DFT results

Formula  Space group  Case  Functional  Remark  Result
tetragonal Zn6NiMn  P4/mmm  Cu-for-Ni substitution, 1 out of 4  PBEsol  -  density of states within about 0.4 eV of the Fermi energy 0.386 states/eV per atom; spin polarization near E_F -12.21 %; highest spin magnetic moment among all atomic sites 2.928 Bohr magnetons
orthorhombic In2Pd3Sb  Cmcm  -  PET-OMat-S (machine-learned potential)  -  Hill-averaged shear modulus G_H 16.92 GPa; Hill-averaged Young's modulus 47.73 GPa; Poisson's ratio from the Hill-averaged bulk and shear moduli 0.411; aggregate compressional wave velocity V_P 3.543 km s⁻¹; transverse elastic wave velocity in the polycrystal 1.379 km s⁻¹; elastic Debye temperature θ_D 169.1 K
rhombohedral GaIn4As3Sb2  R3m  (11-20) surface plane, 6.6 Å thick  r2SCAN  -  surface formation energy 0.49 J m-2
orthorhombic AlInPSb  Pmm2  Cd-for-In substitution (site 3 of 3), 1 out of 6  PBEsol  doubtful  net spin magnetic moment per cell 0.128 Bohr magnetons; highest spin magnetic moment among all atomic sites 0.021 Bohr magnetons
InGa3As4  Pm  neutral As-on-In antisite, 32-atom cell, from the pure elements  r2SCAN  -  ΔE_f 1.97 eV
orthorhombic HfFe2PbO6  Amm2  neutral O monovacancy (next to 2 Fe and 1 Hf), simulation box of 30 atoms  r2SCAN  not the ground state  net spin magnetic moment per cell 28 Bohr magnetons; highest spin magnetic moment among all atomic sites 4.029 Bohr magnetons
plattnerite (PbO2)  -  Sc-for-Pb substitution, 1 out of 8  r2SCAN  -  substitution energy -5.19 eV
Ca2HgI4  R-3m  sheet, 2 layers  r2SCAN  doubtful: the result may have an error that comes from the set-up or the analysis  electron effective mass m* 0.62 m_e
tetragonal Pd4Pt5Rh  P4/mmm  -  PET-MAD-S 1.6 (machine-learned potential)  -  volume 15.0 Å³ per atom
triclinic PdIrCa3Sr2  P-1  -  HSE06  -  density of states within about 0.4 eV of the Fermi energy 0.396 states/eV per atom
TiAgCuAl9  P4mm  Ga substituting for Al (next to 8 Al, 2 Cu and 2 Ti), 1 in 36  AM05  -  density of states within about 0.4 eV of the Fermi energy 0.404 states/eV per atom
BaScIrO6  P312  (11-20) surface, 5.3 Å film  r2SCAN  -  average nearest-neighbour interatomic distance 1.888 Å; height difference between the highest and lowest nuclei in the film 6.175 Å; minimum atomic pair distance r_min 1.679 Å